With PBEsol, we obtain for Mg-site Ag in cubic Mg₄As₃ in I-43d (1/16 substitution) a density of states within about 0.4 eV of the Fermi level of 0.116 states/eV per atom.
Calculations on P-site As in tetragonal ordered SrPd₂P₀.₅Sb₁.₅ in P-4m2 (1/4 substitution) with v2-sregTM yield a density of states within about 0.4 eV of the Fermi level of 0.482 states/eV per atom.
Calculations on a neutral Pd interstitial in La2IrPd3Ga4 in P-4m2 (30-atom cell) with r2SCAN-L yield a density of states within about 0.4 eV of the Fermi level of 0.576 states/eV per atom.
Calculations on MgCu4In in F-43m with PBEsol yield a density of states within about 0.4 eV of the Fermi level of 0.395 states/eV per atom.
Calculations on tetragonal NbVCu₂Ge₄ in P4mm with r2SCAN yield a density of states within about 0.4 eV of the Fermi level of 0.264 states/eV per atom.
Calculations on a neutral vacancy on the Co sublattice (site 2 of 2) in orthorhombic Co₄PtNi₃ in Pmma (32-atom simulation cell) with PBEsol yield a density of states within about 0.4 eV of the Fermi level of 1.116 states/eV per atom, a spin polarisation near the Fermi level of -65.31 %, a net spin moment of the cell of 35.53 μB and a largest spin moment on one atom of 1.819 μB.
With r2SCAN+D3(BJ), we obtain for Te-site As (site 2 of 2) in monoclinic ordered PtS₀.₅SeTe₀.₅ in Pm (1/4 substitution) a density of states within about 0.4 eV of the Fermi level of 0.196 states/eV per atom.
With PBEsol, we obtain for tetragonal W₂Ir₉Ni in P4/mmm a density of states within about 0.4 eV of the Fermi level of 0.760 states/eV per atom.
With HSE06, we obtain for Al-site Cd (next to 4 Pt) in tetragonal Pt₂CuAl₃ in P-4m2 (1/12 substitution) a density of states within about 0.4 eV of the Fermi level of 0.319 states/eV per atom.
With r2SCAN+SOC, we obtain for W-site Ti (site 4 of 4) in tetragonal NbW₇ in P4/mmm (1/28 substitution) a density of states within about 0.4 eV of the Fermi level of 0.374 states/eV per atom.
With r2SCAN, we obtain for HfV8Mo3 in P3m1 a density of states within about 0.4 eV of the Fermi level of 0.738 states/eV per atom.
With HISS, we obtain for tetragonal Al (aluminium) in I4/mmm a density of states within about 0.4 eV of the Fermi level of 0.321 states/eV per atom.